## La$_2$Ni$_3$Si$_6$ (Cmmm)
r²SCAN results
elastic constant C$_{44}$: 98.3 GPa
elastic constant C$_{55}$: 69.3 GPa
elastic constant C$_{66}$: 105 GPa

## tetrapalladium sulfide (P$\bar{4}$2$_1$c)
r²SCAN results
elastic constant C$_{11}$: 228 GPa
elastic constant C$_{12}$: 122 GPa
elastic constant C$_{13}$: 130 GPa
elastic constant C$_{33}$: 197 GPa
elastic constant C$_{44}$: 32.7 GPa
elastic constant C$_{66}$: 43.9 GPa

## SbAsP$_2$ (Cm)
r2SCAN+rVV10 results
elastic constant C$_{11}$: 47.6 GPa
elastic constant C$_{12}$: 15.8 GPa
elastic constant C$_{13}$: 8.0 GPa
elastic constant C$_{22}$: 132 GPa
elastic constant C$_{23}$: 37.3 GPa
elastic constant C$_{33}$: 34.5 GPa

## BaPt$_2$Ga$_2$ (P2$_1$/c)
r²SCAN results
elastic constant C$_{44}$: 28.0 GPa
elastic constant C$_{55}$: 22.8 GPa
elastic constant C$_{66}$: 36.9 GPa
elastic constant C$_{15}$: 9.5 GPa
elastic constant C$_{25}$: 1.2 GPa
elastic constant C$_{35}$: 15.3 GPa

## C$_{18}$H$_{12}$F$_4$ (P$\bar{1}$)
r2SCAN+rVV10 results
elastic constant C$_{11}$: 21.6 GPa
elastic constant C$_{12}$: 16.1 GPa
elastic constant C$_{13}$: 8.3 GPa
elastic constant C$_{22}$: 29.6 GPa
elastic constant C$_{23}$: 10.5 GPa
elastic constant C$_{33}$: 15.4 GPa

## MoO2F2 (Pmc21)
r2SCAN+rVV10 results
remark: elastically unstable
elastic constant C$_{44}$: 20.3 GPa
elastic constant C$_{55}$: -1.1 GPa
elastic constant C$_{66}$: -1.1 GPa

## AgZnAsS$_3$ (Cc)
r²SCAN results
elastic constant C$_{46}$: -8.8 GPa

## Y$_4$Bi$_3$Te (I4/mmm)
r2SCAN+rVV10 results
elastic constant C$_{11}$: 155 GPa
elastic constant C$_{12}$: 16.7 GPa
elastic constant C$_{13}$: 16.8 GPa
elastic constant C$_{33}$: 155 GPa
elastic constant C$_{44}$: 25.5 GPa
elastic constant C$_{66}$: 25.5 GPa

## La8NiRh5 (I-4)
r²SCAN results
elastic constant C$_{11}$: 90.5 GPa
elastic constant C$_{12}$: 41.2 GPa
elastic constant C$_{13}$: 44.2 GPa
elastic constant C$_{33}$: 92.1 GPa
elastic constant C$_{44}$: 12.3 GPa
elastic constant C$_{66}$: 12.3 GPa

## Pd3Ag2 (R-3m)
r²SCAN results
elastic constant C$_{11}$: 234 GPa
elastic constant C$_{12}$: 113 GPa
elastic constant C$_{13}$: 98.8 GPa
elastic constant C$_{33}$: 241 GPa
elastic constant C$_{44}$: 38.4 GPa
elastic constant C$_{14}$: -19.5 GPa

## AuSn$_2$Se$_4$ (Cc)
r2SCAN+rVV10 results
elastic constant C$_{11}$: 47.6 GPa
elastic constant C$_{12}$: 37.8 GPa
elastic constant C$_{13}$: 37.9 GPa
elastic constant C$_{22}$: 79.8 GPa
elastic constant C$_{23}$: 54.8 GPa
elastic constant C$_{33}$: 79.7 GPa

## Sc$_6$SeO$_{12}$ (R$\bar{3}$)
r²SCAN results
elastic constant C$_{15}$: 16.4 GPa

## Zr$_3$Cu$_2$Zn$_7$ (R$\bar{3}$m)
r²SCAN results
elastic constant C$_{11}$: 192 GPa
elastic constant C$_{12}$: 80.9 GPa
elastic constant C$_{13}$: 88.9 GPa
elastic constant C$_{33}$: 198 GPa
elastic constant C$_{44}$: 67.7 GPa
elastic constant C$_{14}$: 0.6 GPa

## BaMg2Al2N4 (Cm)
r²SCAN results
elastic constant C$_{46}$: 1.9 GPa

## TaNb$_2$Rh (Ama2)
r²SCAN results
elastic constant C$_{44}$: 158 GPa
elastic constant C$_{55}$: 77.1 GPa
elastic constant C$_{66}$: 77.2 GPa

## YSc$_4$S$_4$ (C2/m)
r²SCAN results
elastic constant C$_{11}$: 130 GPa
elastic constant C$_{12}$: 66.0 GPa
elastic constant C$_{13}$: 60.7 GPa
elastic constant C$_{22}$: 147 GPa
elastic constant C$_{23}$: 45.4 GPa
elastic constant C$_{33}$: 177 GPa

## TiPt$_6$Zn$_5$ (C2/m)
r²SCAN results
elastic constant C$_{11}$: 329 GPa
elastic constant C$_{12}$: 122 GPa
elastic constant C$_{13}$: 151 GPa
elastic constant C$_{22}$: 347 GPa
elastic constant C$_{23}$: 145 GPa
elastic constant C$_{33}$: 298 GPa

## Y$_8$Pt$_3$Te$_4$Se (R$\bar{3}$m)
r2SCAN+rVV10 results
elastic constant C$_{11}$: 111 GPa
elastic constant C$_{12}$: 41.6 GPa
elastic constant C$_{13}$: 55.2 GPa
elastic constant C$_{33}$: 107 GPa
elastic constant C$_{44}$: 39.2 GPa
elastic constant C$_{14}$: -13.1 GPa

## BaCu$_2$Si (P6$_3$/mmc)
r²SCAN results
elastic constant C$_{11}$: 151 GPa
elastic constant C$_{12}$: 53.7 GPa
elastic constant C$_{13}$: 22.1 GPa
elastic constant C$_{33}$: 105 GPa
elastic constant C$_{44}$: 10.8 GPa

## TiRuRhIr (Pmmm)
r²SCAN results
elastic constant C$_{11}$: 415 GPa
elastic constant C$_{12}$: 218 GPa
elastic constant C$_{13}$: 212 GPa
elastic constant C$_{22}$: 390 GPa
elastic constant C$_{23}$: 232 GPa
elastic constant C$_{33}$: 389 GPa

## Sc$_3$RhAu$_2$ (P4/mmm)
r²SCAN results
elastic constant C$_{11}$: 159 GPa
elastic constant C$_{12}$: 115 GPa
elastic constant C$_{13}$: 103 GPa
elastic constant C$_{33}$: 178 GPa
elastic constant C$_{44}$: 48.6 GPa
elastic constant C$_{66}$: 47.4 GPa

## NdPtSn (Pnma)
r²SCAN results
elastic constant C$_{44}$: 56.8 GPa
elastic constant C$_{55}$: 43.8 GPa
elastic constant C$_{66}$: 42.9 GPa

## silver(I) selenite (P2$_1$/c)
r²SCAN results
elastic constant C$_{46}$: 1.6 GPa

## brannerite-type cadmium metavanadate
r²SCAN results
elastic constant C$_{11}$: 128 GPa
elastic constant C$_{12}$: 87.7 GPa
elastic constant C$_{13}$: 46.5 GPa
elastic constant C$_{22}$: 246 GPa
elastic constant C$_{23}$: 63.6 GPa
elastic constant C$_{33}$: 107 GPa